Simulation summary

ZnEt2 adsorbed on fluorinated bixbyite Y2O3(111), with 3.1 bridging F per nm², molecularly adsorbed at 0.52 per nm² by rev-vdW-DF2//r2SCAN+rVV10 (remark: not checked against measurements) → adsorption energy, defined as E(adsorbate/surface) − E(surface) − E(free adsorbate) -0.98 eV
the gas-phase dissociation NbF5(CO)⁺ (rearranged) → NbF4(CO)⁺ + F by ωB97M-V//ωB97X-D3(BJ) (remark: not checked against measurements) → ΔE of dissociation at 0 K 1.23 eV
formation of the SiH2Br⁺/H⁻ ion pair in electron collisions with free SiH3Br molecules by ωB97M-V//ωB97X-D3(BJ) (remark: not checked against measurements) → reaction threshold energy from thermochemistry at 0 K 10.79 eV
hydroxylated α-cristobalite SiO2(101) (4.9 OH/nm², single silanols), etch step (*O)3HfF + HCl(g) → (*O)2HfClF···*OH (HCl adding across the Hf-O back bond; Hf in place of the reacting Si atom), 1.63 nm² surface cell by r2SCAN+rVV10 → Hf–Cl distance of the newly created bond at the product geometry 2.45 Å, O–H distance of the newly created bond at the product geometry 0.98 Å
amorphous In-Ga-Zn-O (In:Ga:Zn = 3:1:1), In atom (neighbours O at 2.13, 2.14, 2.17, 2.19, 2.29 and 2.37 Å; nearest metal In at 3.32 Å; 3.05 Å from the defect) at interstitial H (charge +1; as a hydroxyl; nearest metals Zn at 2.5 Å, In at 2.7 Å, Zn at 2.7 Å, In at 2.8 Å and Zn at 2.8 Å) by r²SCAN (remark: such values missed their lab check, which had only other elements; a learned potential made the glass) → indium-115 quadrupolar coupling C_Q 164 MHz, EFG tensor asymmetry 0.78
reaction Al(Me-amd)* → Al* + Me-amd* on Ni(111), Me-amd: N,N'-dimethylacetamidinate by rev-vdW-DF2 (remark: this method missed its lab check; DFT didn't follow the whole path) → E_a from the adsorbed reactant 1.00 eV
reaction Ru(CH3C(O)CHC(CH2)O)(acac)(CO)2* → Ru(acac)(CO)2* + CH3C(O)CHC(CH2)O* on Ru(10-11), acac: acetylacetonate by harmonic transition-state theory on r2SCAN+rVV10//rev-vdW-DF2 (remark: the same calculation in rev-vdW-DF2 missed its lab check on barriers; close to its periodic image, so may depend on the cell's size) → log10(k_1/s⁻¹), forward step, T = 200 °C 6.8, log10(k_1/s⁻¹), forward step, T = 300 °C 7.6, log10(k_1/s⁻¹), forward step, T = 400 °C 8.2, 300 °C reverse rate constant per site at unit coverages, log10(k/s⁻¹) -0.5
dissociation of adsorbed N2H4 into 2 adsorbed NH2 on Rh(111) at a Cl precoverage of 4.0 nm⁻², surface cell area 1.01 nm² by r2SCAN+rVV10//rev-vdW-DF2 (remark: the same calculation in rev-vdW-DF2 missed its lab check on clean surfaces' barriers; any barrier to entering the layer is left out; the slab's lower magnetic state isn't used) → saddle-point energy with respect to the gaseous reactant -1.29 eV